Simulation summary

* MnS2, sheet: r2SCAN meta-GGA computed largest eigenvalue gap in the neighborhood of the Fermi level 0.628 eV, computed energy gap between occupied and unoccupied states 0.628 eV
* CdF2 (P42/mnm), (110) surface, 7.2 Å film: DFT (PBEsol) ionization energy 8.25 eV [measured: CdF2 (Fm-3m): ionisation energy 11.7 eV (photoemission threshold, UPS)]
* CoSn₄(101) slab (P4/nbm), 8.3 Å film: HSE06 hybrid DFT vacuum work function 4.47 eV
* WMoTe4 (Cmm2), sheet, 3 layers: rVV10 ionization energy 4.90 eV
* Ba₂TaRuO₆ (Fm3̄m), Sb_{Ta} defect, 1 in 4: r2SCAN+D3(BJ) electronic density of states near the Fermi level (within about 0.4 eV) 0.254 states/eV per atom, spin polarisation near the Fermi level -77.46 %, net magnetic moment of the simulation cell (spin only) 4.017 μB, highest spin moment of any atom 0.729 μB
* CaLu₂O₄ (Cmcm): r2SCAN meta-GGA cell parameter a 3.241 Å, lattice parameter b 10.78 Å, lattice parameter c 10.77 Å, crystallographic density Dx 8.014 g/cm3, average nearest-neighbor distance 2.213 Å, average distance from Lu to its 6 nearest neighbors 2.245 Å [measured: CaLu2O4 (CaFe2O4 type, Pnma): density 8.09 g/cm³ (single crystal, X-ray diffraction)]
* MnRuIn₂Sn₂ (P42₁2): PBEsol+DMFT maximum dynamically screened moment of a d shell in the paramagnetic state 2.951 μB, maximum instantaneous local moment of a d shell 3.221 μB
* Pb₇SeTe₆ (I4/mmm), V_{Pb}× defect (site 3 of 4), 28-atom cell, from the pure elements: DFT-LDA (remark: doubtful: it includes the strain energy of another functional's geometry) formation enthalpy 1.75 eV
* Hg₅ZnSeTe₅ (P1), V_{Hg}× defect (site 2 of 5), 36-atom cell: HSE06 hybrid DFT computed largest eigenvalue gap in the neighborhood of the Fermi level 0.316 eV, computed energy gap between occupied and unoccupied states 0.000 eV
* NbVMn₂ (P4/mmm): DFT (PBEsol) electronic density of states near the Fermi level (within about 0.2 eV) 0.401 states/eV per atom, Hill-averaged shear modulus GH 99.01 GPa, E_Hill 262.0 GPa, c11 462.2 GPa, c12 120.6 GPa, c13 150.1 GPa
* ordered Rb₀.₅Li₀.₅Br(100) slab (Immm), 6.4 Å film: DFT (PBEsol) ionization energy 5.78 eV
* ZrIrGa2 (Cmcm), (001) surface, 12.8 Å film: HSE12s (remark: doubtful: it includes the strain energy of another functional's geometry) surface energy 1.81 J/m2
* Mg3Pt7 (C2/m): HISS electronic density of states near the Fermi level (within about 0.2 eV) 0.489 states/eV per atom
* ScTiAg₄(101) slab (P4/mmm), 12.8 Å film: HSE06 hybrid DFT computed E_gap 0.00 eV
* CrPt₇ (Fm3̄m), Fe_{Cr} defect, 1 in 4: HSE06 hybrid DFT electronic density of states near the Fermi level (within about 0.4 eV) 0.702 states/eV per atom, spin polarisation near the Fermi level -8.78 %, net magnetic moment of the simulation cell (spin only) 25.73 μB, highest spin moment of any atom 3.875 μB
* La₃YSb₄ (Cmmm), Sc_{Y} defect, 1 in 4: DFT (PBEsol) electronic density of states near the Fermi level (within about 0.4 eV) 0.203 states/eV per atom